Computed values

In-Ga-O in the amorphous phase (In:Ga at. ratio 1:5), O atom (bonded to 3 Ga at 1.87 to 2.03 Å), non-defective cell, melt-quench realization 8 | r2SCAN with semicore states (remark: such values missed their lab check; a learned potential made the glass) | nuclear quadrupole coupling constant C_Q of ¹⁷O 3.10 MHz
In-Zn-O in the amorphous phase (In:Zn at. ratio 1:1), O atom (bonded to 1 In and 2 Zn; 3.52 Å from the defect) at an O vacancy (charge 0; the missing O was bonded to 1 In and 2 Zn; nearest metals In at 1.2 Å, Zn at 1.8 Å, Zn at 1.8 Å, In at 3.4 Å and Zn at 3.5 Å) | r2SCAN (remark: such values missed their lab check; a learned potential made the glass) | nuclear quadrupole coupling constant C_Q of ¹⁷O 4.00 MHz | electric field gradient asymmetry parameter 0.50
amorphous In-Ga oxide (In:Ga = 1:1), O atom (bonded to 3 In and 1 Ga; 3.94 Å from the defect) at interstitial H (charge +1; as a hydroxyl; nearest metals Ga at 2.3 Å, Ga at 2.5 Å, In at 2.7 Å, In at 2.8 Å and Ga at 3.3 Å) | HSE06 on r2SCAN geometries (remark: such values missed their lab check; a learned potential made the glass; includes a lasting rearrangement of the glass) | nuclear quadrupole coupling constant C_Q of ¹⁷O 1.38 MHz
Ga-Zn-O in the amorphous phase (Ga:Zn at. ratio 2:1), O atom (bonded to 1 Ga and 2 Zn; 3.04 Å from the defect) at an O vacancy (charge 0; the missing O was bonded to 2 Ga and 1 Zn; nearest metals Zn at 1.6 Å, Ga at 1.7 Å, Ga at 2.4 Å, Ga at 3.1 Å and Ga at 3.2 Å) | r2SCAN (remark: such values missed their lab check; a learned potential made the glass) | nuclear quadrupole coupling constant C_Q of ¹⁷O 5.58 MHz | electric field gradient asymmetry parameter 0.53